Simulation summary

At the ωB97X-D3(BJ) level, gaseous Ge(NCO)4⁺ (doublet, cation of: tetrakis(isocyanato)germane) shows a shortest central atom–ligand distance d(Ge–N) of 1.755 Å, a center-to-ligand d_max(Ge–N) of 1.850 Å, a smallest ∠(N–Ge–N) of 83 ° and a largest nitrogen–germanium–nitrogen bond angle of 123 °.
According to PBE0-D3(BJ), gaseous Ge(NH2)2(NMe2)2 has a shortest Ge-N distance, centre to ligand of 1.826 Å, a longest center-to-ligand Ge-N distance of 1.831 Å, a central Ge atomic charge from intrinsic atomic orbitals of 1.34 e and a net Bader charge on the Ge center of 2.20 e.
According to ωB97X-D3(BJ), gaseous Ge(NCO)4⁻ (doublet, anion of: tetrakis(isocyanato)germane) has a shortest central atom–ligand distance d(Ge–N) of 1.870 Å, a center-to-ligand d_max(Ge–N) of 2.020 Å, a smallest ∠(N–Ge–N) of 94 ° and a largest nitrogen–germanium–nitrogen bond angle of 166 °.
At the ωB97X-D3(BJ) level, gaseous Ge(NMe2)4⁺ (doublet, cation of: tetrakis(dimethylamino)germane) shows a shortest central atom–ligand distance d(Ge–N) of 1.797 Å, a center-to-ligand d_max(Ge–N) of 1.950 Å, a smallest ∠(N–Ge–N) of 98 ° and a largest nitrogen–germanium–nitrogen bond angle of 125 °.